First-principles data

DD-PBE0 on HSE06 geometries gives a magnesium-site vacancy complexed with a nitrogen-for-oxygen substitution in MgO (charge 0, spin 1/2, about Cs symmetry, nucleus: Mg with 5 O at 2.00 to 2.15 Å, 2.55 Å from the atom with the most spin) (remark: this charge is never the stable one; the isotropic part lacks core polarization) an isotropic HFCC of magnesium-25 of 0.24 MHz and an anisotropic ²⁵Mg hyperfine coupling constant b (A∥ = a + 2b) of -0.36 MHz.